DFT results

According to DFT (r2SCAN), Sr2BiInO6 (Pn-3) has an average net Bader charge per Sr atom of 1.65 e, an average net Bader charge per Bi atom of 2.61 e, an average net Bader charge per In atom of 2.00 e and an average net Bader charge per O atom of -1.32 e. At the r2SCAN+U level, Ag4Cu2F9 (C2/c, no. 15) shows a heat of formation of -1.44 eV per atom. At the r2SCAN+rVV10 level, Cu2InGaTe2Se2 (C2, no. 5) shows an energy offset between the first and second valence bands of 0.01 eV. At the hybrid DFT (HSE06) level, C19H15FO2 (P-1, no. 2) shows a computed E_g of 3.56 eV. At the DFT (r2SCAN) level, LaMoFe11 (Imm2) shows a saturation magnetization of 1.72 T and a spin polarization at the Fermi level of -8 %. According to DFT (r2SCAN), Fe2Pt3Cu (P4/mmm, no. 123) has a magnetization M of 1.23 μ_B/atom. At the DFT (r2SCAN) level, Y2RhGa2 (C2/m, no. 12) shows a mean atomic volume of 21.1 Å³ per atom. According to DFT (r2SCAN), SrAg3Au (I4mm, no. 107) has a zz component of the Sr electric-field-gradient tensor in its principal axis system of 3.54 ×10²¹ V/m², a strontium electric field gradient (EFG) asymmetry parameter of 0.00, a Sr quadrupolar coupling magnitude of 26.1 MHz and a highest Sr NQR frequency of 4.35 MHz. At the r2SCAN shifted to the HSE06 gap + SOC level, NaPbAs (P63mc) shows a computed onset energy in excess of the band gap E_g of 0.35 eV, an energy at which direct absorption first reaches 10 per micrometre of 1.54 eV, an α at 589 nm (direct transitions only) of 30 per μm and an ideal solar cell efficiency η (thickness L = 0.5 μm, direct absorption) of 0.1 %. At the DFT (r2SCAN) level, Ca2MgCu4Ge3 (P-4m2) shows an unscreened plasma energy of the conduction electrons of 5.10 eV, a lowest bulk plasmon energy of 13.86 eV, a plasmonic quality factor −ε_1/ε_2 at 633 nm of 0.72, a solar absorptance at zero transmittance of 39 %, a luminous transmittance of a 10 nm thick film of 48 % and a hyperbolic window width of 0.00 eV. At the DFT (r2SCAN) level, NaSn(AsO4)(CO3) (P21, no. 4) shows a zz component of the Na electric-field-gradient tensor in its principal axis system of -1.31 ×10²¹ V/m², a sodium electric field gradient (EFG) asymmetry parameter of 0.56, a Na quadrupolar coupling magnitude of 3.30 MHz, a highest Na NQR frequency of 1.73 MHz, a zz component of the Sn electric-field-gradient tensor in its principal axis system of -4.92 ×10²¹ V/m² and a tin electric field gradient (EFG) asymmetry parameter of 0.74. According to DFT (r2SCAN), CeAu4Zn2 (I4/mmm, no. 139) has a Ce 5d orbital occupancy per atom of 2.5, an occupied Ce 5d band center relative to the Fermi level of -3.26 eV, a Ce 4f orbital occupancy per atom of 1.2, an occupied Ce 4f band center relative to the Fermi level of -0.49 eV, an Au 5d orbital occupancy per atom of 9.7 and an occupied Au 5d band center relative to the Fermi level of -4.91 eV.